* Sr-Ti co-doped h-BN-like AlN (8.33% Sr, 8.33% Ti of cation sites), constrained to be planar, stress-free, one quasi-random Al40Sr4Ti4N48 cell: HSE06 on r²SCAN+rVV10 geometries (remark: not checked against measurements) VBO vs. wurtzite phase, anion-site alignment 0.55 eV, conduction band minimum relative to that of the wurtzite phase, anion-aligned 0.02 eV
* Mg-doped zincblende GaN (18.8% cation substitution) with charge-compensating vacancies on 6.25% of the N sites, stress-free, one quasi-random Ga39Mg9N45 cell: HSE06 on r²SCAN+rVV10 geometries (remark: not checked against measurements) VBO vs. wurtzite phase, anion-site alignment 0.03 eV, conduction band minimum relative to that of the wurtzite phase, anion-aligned 0.10 eV
* cubic zinc-blende ZnO with 8.33% of the cations substituted by Na and 8.33% by Y, stress-free, one quasi-random Zn40Na4Y4O48 cell: HSE06 on r²SCAN+rVV10 geometries (remark: not checked against measurements) VBO vs. wurtzite phase, anion-site alignment -0.08 eV, conduction band minimum relative to that of the wurtzite phase, anion-aligned -0.10 eV
* Li-Ti co-doped h-BN-like GaN (2.08% Li, 4.17% Ti of cation sites), constrained to be planar, stress-free, one quasi-random Ga45Ti2LiN48 cell: HSE06 on r²SCAN+rVV10 geometries (remark: not checked against measurements) VBO vs. wurtzite phase, anion-site alignment 0.15 eV, conduction band minimum relative to that of the wurtzite phase, anion-aligned 0.00 eV
* cubic zinc-blende AlN with 12.5% of the cations substituted by Be and 12.5% by Ti, stress-free, one quasi-random Al36Be6Ti6N48 cell: HSE06 on r²SCAN+rVV10 geometries (remark: not checked against measurements) VBO vs. wurtzite phase, anion-site alignment -0.38 eV, conduction band minimum relative to that of the wurtzite phase, anion-aligned 0.07 eV
* rs-Al0.75Sc0.25N with 2.08 cation% Zn and 2.08 cation% Zr, stress-free, one quasi-random Al34Sc12ZrZnN48 cell: HSE06 on r²SCAN+rVV10 geometries (remark: not checked against measurements) VBO vs. wurtzite phase, anion-site alignment 0.87 eV, conduction band minimum relative to that of the wurtzite phase, anion-aligned -0.97 eV
* cubic zinc-blende AlN with 8.33% of the cations substituted by Li and 16.7% by Hf, stress-free, one quasi-random Al36Hf8Li4N48 cell: HSE06 on r²SCAN+rVV10 geometries (remark: not checked against measurements) VBO vs. wurtzite phase, anion-site alignment 0.44 eV, conduction band minimum relative to that of the wurtzite phase, anion-aligned -0.67 eV
* rock salt AlN with Zn on 25% of the cation sites and Sn on 25% of the cation sites, stress-free, one quasi-random Al24Zn12Sn12N48 cell: HSE06 on r²SCAN+rVV10 geometries (remark: not checked against measurements) VBO vs. wurtzite phase, anion-site alignment -0.36 eV, conduction band minimum relative to that of the wurtzite phase, anion-aligned 0.87 eV
* zinc blende AlN with Mg on 25% of the cation sites and V on 12.5% of the cation sites, stress-free, one quasi-random Al30Mg12V6N48 cell: HSE06 on r²SCAN+rVV10 geometries (remark: not checked against measurements) VBO vs. wurtzite phase, anion-site alignment -0.01 eV, conduction band minimum relative to that of the wurtzite phase, anion-aligned 0.11 eV
* Si/C co-doped Al0.67Sc0.33N (2.08% Si on metal sites, 2.08% C on anion sites) constrained to the flat-layered hexagonal geometry, stress-free, one quasi-random Al31Sc16SiCN47 cell: HSE06 on r²SCAN+rVV10 geometries (remark: not checked against measurements) VBO vs. wurtzite phase, anion-site alignment 0.82 eV, conduction band minimum relative to that of the wurtzite phase, anion-aligned -0.34 eV
* Zn-Ge co-doped h-BN-like GaN (25% Zn, 25% Ge of cation sites), constrained to be planar, stress-free, one quasi-random Ga24Zn12Ge12N48 cell: HSE06 on r²SCAN+rVV10 geometries (remark: not checked against measurements) VBO vs. wurtzite phase, anion-site alignment 0.18 eV, conduction band minimum relative to that of the wurtzite phase, anion-aligned -0.16 eV
* Ge-doped zinc-blende Zn0.67Mg0.33O (4.17% of cation sites) with 4.17% compensating cation vacancies, stress-free, one quasi-random Zn28Mg16Ge2O48 cell: HSE06 on r²SCAN+rVV10 geometries (remark: not checked against measurements) VBO vs. wurtzite phase, anion-site alignment 0.01 eV, conduction band minimum relative to that of the wurtzite phase, anion-aligned -0.16 eV
* rs-AlN with 8.33 cation% Zn and 8.33 cation% Sn, stress-free, one quasi-random Al40Zn4Sn4N48 cell: HSE06 on r²SCAN+rVV10 geometries (remark: not checked against measurements) VBO vs. wurtzite phase, anion-site alignment 0.30 eV, conduction band minimum relative to that of the wurtzite phase, anion-aligned 1.24 eV
* rs-Al0.75Sc0.25N with 2.08 cation% Mg and 2.08 cation% Si, stress-free, one quasi-random Al34Sc12SiMgN48 cell: HSE06 on r²SCAN+rVV10 geometries (remark: not checked against measurements) VBO vs. wurtzite phase, anion-site alignment 1.02 eV, conduction band minimum relative to that of the wurtzite phase, anion-aligned -0.74 eV
* Li-doped zincblende ZnO (4.17% cation substitution) with charge-compensating vacancies on 2.08% of the O sites, stress-free, one quasi-random Zn46Li2O47 cell: HSE06 on r²SCAN+rVV10 geometries (remark: not checked against measurements) VBO vs. wurtzite phase, anion-site alignment 0.00 eV, conduction band minimum relative to that of the wurtzite phase, anion-aligned -0.10 eV
* zinc blende AlN with Mg on 37.5% of the cation sites and W on 12.5% of the cation sites, stress-free, one quasi-random Al24Mg18W6N48 cell: HSE06 on r²SCAN+rVV10 geometries (remark: not checked against measurements) VBO vs. wurtzite phase, anion-site alignment -0.08 eV, conduction band minimum relative to that of the wurtzite phase, anion-aligned 0.56 eV